DFT results

formula  space group  system  method  remark  Fermi contact term for ⁶⁹Ga [MHz]  dipolar hyperfine coupling T(⁶⁹Ga) (A∥ = A_iso + 2T) [MHz]
wurtzite gallium(III) nitride  P6_3mc, no. 186  lithium–phosphorus defect pair (LiGa–PN), charge -1, spin 1/2, about C3v symmetry, nucleus: Ga with 4 N at 1.90 to 1.97 Å and 1 Li at 2.69 Å, 4.7 Å from the atom with the most spin, mean of 3 alike  PBEsol on HSE06 geometries  the isotropic part lacks core polarization  3.18  3.97